Simulation summary

Task: estimate the HSE06+SOC result for D024 HfPd₃.
Answer: undoped conductivity over relaxation time (a, 300 K) 160 ×10¹⁸ per Ω m s, undoped conductivity over relaxation time (a, 600 K) 160 ×10¹⁸ per Ω m s, undoped conductivity over relaxation time (a, 900 K) 160 ×10¹⁸ per Ω m s, undoped conductivity over relaxation time (c, 300 K) 230 ×10¹⁸ per Ω m s, undoped conductivity over relaxation time (c, 600 K) 230 ×10¹⁸ per Ω m s and undoped conductivity over relaxation time (c, 900 K) 230 ×10¹⁸ per Ω m s

Q: What does r²SCAN+SOC give for Zr2N2S (P63/mmc) (remark: The undoped crystal's own electrons and holes change the coefficient by 10 μV/K or more up to 10¹⁸ per cm³ at 900 K, and the second set's often at heavier doping and lower temperature too. Those values hang on the gap, and on giving electrons and holes the same relaxation time. r2SCAN usually makes a gap too narrow. HSE06 gives these bands a gap of 1.43 eV)?
A: The undoped conductivity over relaxation time (a, 600 K) is 0.00074 ×10¹⁸ per Ω m s, the undoped conductivity over relaxation time (a, 900 K) is 0.024 ×10¹⁸ per Ω m s, the undoped conductivity over relaxation time (c, 600 K) is 0.00057 ×10¹⁸ per Ω m s and the undoped conductivity over relaxation time (c, 900 K) is 0.017 ×10¹⁸ per Ω m s.

Q: What does HSE06+SOC give for tetragonal Pd₃PtS₄ (P4₂/m)?
A: The undoped conductivity over relaxation time (600 K) is 0.0049 ×10¹⁸ per Ω m s and the undoped conductivity over relaxation time (900 K) is 0.10 ×10¹⁸ per Ω m s.

Q: What does r²SCAN+SOC give for monoclinic Hf₂ZrNiPd₃As₄ (Pm) (remark: The undoped crystal's own electrons and holes change the coefficient by 10 μV/K or more up to 10²⁰ per cm³ at 300 K, up to 10²¹ at 600 K and up to 10²¹ at 900 K, and the second set's often at heavier doping and lower temperature too. Those values, of which some even have their sign reversed, hang on the overlap, and on giving electrons and holes the same relaxation time. r2SCAN can close a real gap. HSE06 gives these bands no gap)?
A: The undoped conductivity over relaxation time (best conducting, 300 K) is 28 ×10¹⁸ per Ω m s, the undoped conductivity over relaxation time (best conducting, 600 K) is 32 ×10¹⁸ per Ω m s, the undoped conductivity over relaxation time (best conducting, 900 K) is 37 ×10¹⁸ per Ω m s, the undoped conductivity over relaxation time (second, 300 K) is 15 ×10¹⁸ per Ω m s, the undoped conductivity over relaxation time (second, 600 K) is 17 ×10¹⁸ per Ω m s and the undoped conductivity over relaxation time (second, 900 K) is 20 ×10¹⁸ per Ω m s.